When a Ge vacancy near the SiO2/relaxed Si0.25Ge0.75(001) interface (in the Si0.25Ge0.75, 6.1 Å away from interface 2, site bonded to 3 germanium and 1 silicon atoms) is calculated with HISS (remark: one site in one model; a nearby site is lower; a lower state of another sort isn't counted; the same calculation in HSE06 missed its lab check), the transition level above valence band of Si0.25Ge0.75 (-1/-2) is 0.82 eV.